Computed values

* WZ indium arsenide: PET-MAD-S 1.6 (machine-learned potential) heat of formation -0.37 eV per atom [experiment: InAs (F-43m): formation enthalpy = -13.9 kcal/mol (298 K, hot-zone calorimetry)]
* ZrMoCS in P-6m2: GGA-PBEsol heat of formation -0.89 eV per atom
* Ba2CaHf3O9 in Amm2: SevenNet-l3i5 (machine-learned potential) heat of formation -3.34 eV per atom
* ordered LaPd2As0.5P1.5 in Amm2: SevenNet-0 (machine-learned potential) heat of formation -1.00 eV per atom
* ordered Sn0.4Ge0.2Si0.4 in Imm2: MACE-MPA-0 (machine-learned potential) heat of formation 0.12 eV per atom
* Pr2TiAlO6 in R-3: GGA-PBE heat of formation -3.25 eV per atom
* Mo3S4Se2 in Cm, ultrathin sheet, 1-layer-thick film: DFT-LDA heat of formation -0.91 eV per atom
* HfMoC in P3m1: PET-OMat-S (machine-learned potential) heat of formation -0.46 eV per atom
* Cs8Mg4SbAs3I4 in P1: PET-OMAD-S (machine-learned potential) heat of formation -0.86 eV per atom
* Au2AgSn3 in P-6m2: GGA-PBEsol heat of formation -0.16 eV per atom
* ScAlBr6 in R-3: MS2 (remark: doubtful: it includes the strain energy of another functional's geometry) heat of formation -1.47 eV per atom
* RhCo2Ni2 in Immm: GGA-PBEsol heat of formation 0.04 eV per atom
* Hf3N2O3 in Cmcm: r²SCAN+rVV10 heat of formation -3.00 eV per atom
* Al5InGa2Te3Se5 in Pm: DFT-LDA (remark: doubtful: it includes the strain energy of another functional's geometry) heat of formation -0.47 eV per atom
* ordered Cd0.5Zn0.5S in P3m1: PET-OMAD-S (machine-learned potential) heat of formation -0.70 eV per atom
* ordered Ga0.5Al0.5N in P4/mmm: r²SCAN+SOC heat of formation -0.79 eV per atom
* HfSO5 in Pnma: GGA-PBE heat of formation -2.30 eV per atom
* SnSi2 in I-4m2: DFT-LDA (remark: doubtful: it includes the strain energy of another functional's geometry) heat of formation 0.14 eV per atom
* HfZr2TiSO7 in C2: GGA-PBEsol heat of formation -3.05 eV per atom
* GaLuIn2O6 in R3: MACE-MPA-0+D3(BJ) (machine-learned potential) heat of formation -2.37 eV per atom
* In2AlBO6 in R32: GGA-PBEsol (remark: doubtful: it includes the strain energy of another functional's geometry) heat of formation -2.05 eV per atom
* ordered In0.5Ga0.5Se0.25S0.75, ultrathin sheet: PET-OMAD-S (machine-learned potential) heat of formation -0.53 eV per atom
* ScZnAlO4 in R3m: DFT-LDA heat of formation -3.13 eV per atom
* ordered Sn0.25Si0.75O2 in P2/m: GGA-PBE heat of formation -2.23 eV per atom
* Cd3STe2 in Cm: LAK (remark: doubtful: it includes the strain energy of another functional's geometry) heat of formation -0.67 eV per atom
* ordered Ga0.4Al0.6P0.6As0.4 in Cm: GGA-PBEsol heat of formation -0.45 eV per atom
* Y4In3Cu in Im-3m: TPSS (remark: doubtful: it includes the strain energy of another functional's geometry) heat of formation -0.42 eV per atom
* NbMo2WTe8 in Pm: DFT-LDA (remark: doubtful: it includes the strain energy of another functional's geometry) heat of formation -0.28 eV per atom
* CuSnO2 in P4mm: DFT-LDA (remark: doubtful: it relaxed to a cell whose proportions differ from the given one's by over 8%) heat of formation -1.02 eV per atom
* MgCd2O3 in Cm: r²SCAN heat of formation -1.73 eV per atom
* Sn2GeSSe5 in Cm, ultrathin sheet, 1-layer-thick film: r²SCAN+D3(BJ) heat of formation -0.29 eV per atom
* ordered Sn0.125Si0.875C in Cm: DFT-LDA heat of formation -0.06 eV per atom